formula	symmetry	case	functional	remark	substitution energy E_sub [eV]
AgCuInMg	F4̄3m, #216	gold dopant on an indium site (AuIn), 1/8 substitution	r2SCAN meta-GGA	doubtful	-0.47
C₆Cr₂₃	Fm3̄m, #225	gallium dopant on a chromium site (GaCr) (4-fold site), 1/23 substitution	r2SCAN meta-GGA	-	0.25